GGA-PBEsol run on CdZn₃S₃Te in Cm (remark: without LO-TO splitting) finished: maximum zone-center phonon frequency (no LO-TO splitting) = 302 cm⁻¹
rev-vdW-DF2 run on HfGeS in P4/nmm finished: DOS near E_F (about ±0.2 eV) = 0.176 states/eV per atom